{"formula": "omega-hafnium metal", "xc": "r2SCAN", "density of states at the Fermi energy [per eV per atom]": 0.67}
{"formula": "Ti3MnRu2", "sg": "P4/mmm", "xc": "r2SCAN", "average Bader volume of Ti [Å^3]": 9.8, "average Bader volume of Mn [Å^3]": 17.1, "average Bader volume of Ru [Å^3]": 20.0}
{"formula": "Ti2Ga5", "sg": "P4/mbm", "xc": "r2SCAN", "V/N [Å³ per atom]": 16.4}
{"formula": "Ag4SnSb", "sg": "P4mm", "xc": "r2SCAN", "absorptive part of the interband relative permittivity at 3 eV": 9.6, "absorptive part of the interband relative permittivity at 5 eV": 5.3}